* Al (Fm-3m), Ar on Al's site at the 1/2⟨110⟩ 60° dislocation, Burgers vector 1/2⟨110⟩, line along ⟨110⟩, glide plane (111), one defect per 8.5 Å of line: PBEsol distance between Ar and its closest neighboring atom in the bulk 2.92 Å, Löwdin atomic charge on Ar (bulk) 0.34 e